DFT results

## monoclinic ZrO$_{2}$ (P21/c) alloyed with Sc and V at 9.38% and 9.38% of the metal sites, respectively, stress-free, one quasi-random Zr26Sc3V3O64 cell
r2SCAN+rVV10 results
lattice angle β: 98.5 degrees
cell volume divided by the number of cation sites: 34.69 Å^3

## HfO$_{2}$ in the monoclinic P21/c structure, Ca content 3.12% of cation sites, oxygen-vacancy content 1.56% compensating and 1.56% uncompensated, per oxygen site, stress-free, one quasi-random Hf31CaO62 cell
r2SCAN+rVV10 results
lattice angle β: 99.2 degrees
cell volume divided by the number of cation sites: 34.36 Å^3

## Be-doped m-HfO$_{2}$ (P21/c), 6.25 cat% Be, with 3.12% compensating O vacancies, stress-free, one quasi-random Hf30Be2O62 cell
r2SCAN+rVV10 results
lattice angle β: 99.6 degrees
cell volume divided by the number of cation sites: 34.26 Å^3

## monoclinic (P21/c) HfO2 with uncompensated vacancies on 1.56% of the O sites, stress-free, Hf32O63 cell
r2SCAN+rVV10 results
lattice angle β: 99.2 degrees
cell volume divided by the number of cation sites: 34.17 Å^3

## ZrO$_{2}$ with the monoclinic P21/c structure and 6.25% cationic substitution by Si, clamped to the polar phase's (001) plane at -3% biaxial strain, in its own lowest orientation, one quasi-random Zr30Si2O64 cell
r2SCAN+rVV10 results
lattice angle β: 97.3 degrees
cell volume divided by the number of cation sites: 33.93 Å^3
mean in-plane stress (tensile positive): -8.3 GPa

## lanthanum and aluminum co-doped monoclinic Hf$_{0.5}$Zr$_{0.5}$O$_{2}$ (P21/c) on 6.25% and 6.25% of cation sites respectively, with 3.12% of O sites vacant for charge compensation, stress-free, one quasi-random Hf14Zr14La2Al2O62 cell
r2SCAN+rVV10 results
lattice angle β: 98.2 degrees
cell volume divided by the number of cation sites: 34.81 Å^3

## HfO$_{2}$ with the monoclinic P21/c structure and 6.25% cationic substitution by Sn, stress-free, one quasi-random Hf30Sn2O64 cell
r2SCAN+rVV10 results
lattice angle β: 99.1 degrees
cell volume divided by the number of cation sites: 34.28 Å^3

## monoclinic HfO$_{2}$ (P21/c), clamped to the polar phase's (011) plane at 0% biaxial strain, in its own lowest orientation
r2SCAN+rVV10 results
lattice angle β: 94.4 degrees
cell volume divided by the number of cation sites: 35.67 Å^3
mean in-plane stress (tensile positive): 11.2 GPa